Computed values

With r2SCAN+U, we obtain for a random alloy of LaV<sub>x</sub>Ti<sub>1−x</sub>O<sub>3</sub> (x = 0.875) (space group Pnma) a mean nearest neighbour distances (V–O) of 2.02 Å and a mean nearest neighbour distances (Ti–O) of 1.96 Å.